{"compound": "MgZn2O3", "space_group": "Cmc21", "system": "+1.5% biaxial strain in the (001) plane", "method": "PBEsol", "remark": "doubtful: the differences between the cells may be largely numerical noise or rounding", "hole effective mass m_h* harmonically averaged over directions [mₑ]": 0.735}
{"compound": "ordered InSe0.5S0.5", "space_group": "P-6m2", "method": "LDA", "hole effective mass m_h* harmonically averaged over directions [mₑ]": 0.121}
{"compound": "Ba3HfF10", "space_group": "Pmmm", "method": "BLYP", "remark": "doubtful", "hole effective mass m_h* harmonically averaged over directions [mₑ]": 2.529}
{"compound": "cubic KGeI3", "method": "TPSS", "hole effective mass m_h* harmonically averaged over directions [mₑ]": 0.054}
{"compound": "Sc2Ti2O7", "space_group": "C2/m", "system": "+1.5% biaxial strain in the (010) plane", "method": "GLLB-SC", "remark": "doubtful", "hole effective mass m_h* harmonically averaged over directions [mₑ]": 1.931}
{"compound": "rock salt NaBr", "method": "AM05", "hole effective mass m_h* harmonically averaged over directions [mₑ]": 1.035}
{"compound": "Ge3Si3N8", "space_group": "Pm", "system": "-1.5% biaxial strain in the (100) plane", "method": "LDA", "remark": "doubtful", "hole effective mass m_h* harmonically averaged over directions [mₑ]": 1.614}
{"compound": "ordered Si0.5Sn0.5", "space_group": "P3m1", "system": "-1% biaxial strain in the (0001) plane", "method": "PBE", "remark": "doubtful: the gap is so narrow that the bands may be inverted", "hole effective mass m_h* harmonically averaged over directions [mₑ]": 0.081}
{"compound": "Ge3SiO8", "space_group": "C2/m", "system": "+2.25% uniaxial strain along [100]", "method": "PBEsol", "hole effective mass m_h* harmonically averaged over directions [mₑ]": 1.386, "strain energy [meV per atom]": 2.874, "uniaxial normal stress (compression negative) [GPa]": 4.621}
{"compound": "Sc7InN8", "space_group": "C2/m", "method": "r²SCAN", "hole effective mass m_h* harmonically averaged over directions [mₑ]": 0.472}
{"compound": "MgZnSi2Sb4", "space_group": "I-4", "method": "PBEsol", "hole effective mass m_h* harmonically averaged over directions [mₑ]": 0.101}
{"compound": "Pb2ZrSnSe6", "space_group": "Cm", "system": "+1.5% shear strain between [100] and [010]", "method": "r²SCAN", "hole effective mass m_h* harmonically averaged over directions [mₑ]": 1.059, "strain energy [meV per atom]": 0.257, "shear stress [GPa]": 0.160}
{"compound": "karrooite (MgTi2O5)", "space_group": "Cmcm", "system": "+2% biaxial strain in the (100) plane", "method": "GFN1-xTB (tight binding)", "hole effective mass m_h* harmonically averaged over directions [mₑ]": 0.753, "strain energy [meV per atom]": 4.133, "direction-averaged in-plane stress σ_ip (positive for tension) [GPa]": 3.241}
{"compound": "MgCdZn4O6", "space_group": "Cm", "method": "PBE", "hole effective mass m_h* harmonically averaged over directions [mₑ]": 0.500}
{"compound": "NaBCl4", "space_group": "Cmcm", "method": "PBEsol", "remark": "doubtful", "hole effective mass m_h* harmonically averaged over directions [mₑ]": 2.671}
{"compound": "CsSrCl3", "space_group": "Cm", "system": "+0.75% uniaxial strain along [100]", "method": "PBEsol", "remark": "doubtful", "hole effective mass m_h* harmonically averaged over directions [mₑ]": 2.544}
{"compound": "KYSn2O6", "space_group": "Fm-3m", "method": "SCAN", "remark": "doubtful", "hole effective mass m_h* harmonically averaged over directions [mₑ]": 1.033}
{"compound": "ordered W0.5Mo0.5S1.75Se0.25", "space_group": "Pm", "system": "-1.5% biaxial strain in the (001) plane, other dimensions held", "method": "LDA", "hole effective mass m_h* harmonically averaged over directions [mₑ]": 0.759}
{"compound": "YTaO4", "space_group": "Cmmm", "method": "WC", "hole effective mass m_h* harmonically averaged over directions [mₑ]": 2.278}
{"compound": "ordered Hf0.25Zr0.25Ti0.5O2", "space_group": "Pmmm", "system": "-1% biaxial strain in the (001) plane", "method": "PBE", "remark": "doubtful", "hole effective mass m_h* harmonically averaged over directions [mₑ]": 2.560}
{"compound": "CdHg2Zn2S5", "space_group": "Imm2", "system": "+1.5% biaxial strain in the (010) plane", "method": "PBE", "hole effective mass m_h* harmonically averaged over directions [mₑ]": 0.198, "strain energy [meV per atom]": 2.852, "direction-averaged in-plane stress σ_ip (positive for tension) [GPa]": 1.377}
{"compound": "In2Ga3Sc3N8", "space_group": "Pm", "method": "LDA", "hole effective mass m_h* harmonically averaged over directions [mₑ]": 0.802}
{"compound": "MgLaLuO4", "space_group": "I4mm", "method": "SCAN", "remark": "doubtful", "hole effective mass m_h* harmonically averaged over directions [mₑ]": 2.333}
{"compound": "norsethite BaMgC2O6", "space_group": "R-3m", "system": "+0.75% biaxial strain in the (10-10) plane", "method": "PBE+D3", "hole effective mass m_h* harmonically averaged over directions [mₑ]": 1.919}